When an O atom (bonded to 2 In, 1 Ga and 1 Zn at 1.89 to 2.26 Å) in low-density amorphous InGaZnO4 (5.53 g/cm³) (non-defective cell, melt-quench realization 7) is calculated with r2SCAN meta-GGA (remark: such values missed their lab check; a learned potential made the glass), the ¹⁷O quadrupole coupling C_Q (eQV_zz/h) is -2.16 MHz and the asymmetry parameter η of the electric field gradient tensor is 0.35.
We ran BEEF-vdW on rev-vdW-DF2 geometries on an ordered monolayer of the carboxylic acid C13H23F3O2 (R-COOH → RCOO* + ½ H2, R = 12,12,12-trifluorododecyl) on bare Ru(0001) (remark: this kind of calculation missed its lab check) and found that its surface density that minimises the energy per adsorbed molecule (3.17, 3.97 and 4.54 compared) is 3.97 molecules/nm².